DFT results

We ran r2SCAN on HSE06 geometries on the Li_Mg-N_O complex in rock-salt magnesium oxide (charge +1, spin 1/2, about C1 symmetry, nucleus: Mg with 5 O at 2.04 to 2.12 Å and 1 N at 2.32 Å, 2.32 Å from the atom with the most spin, mean of 2 alike) (remark: this charge is never the stable one; the isotropic part lacks core polarization) and found that its ²⁵Mg isotropic hyperfine coupling constant is -1.78 MHz and its anisotropic ²⁵Mg hyperfine coupling constant b (A∥ = a + 2b) is -1.10 MHz.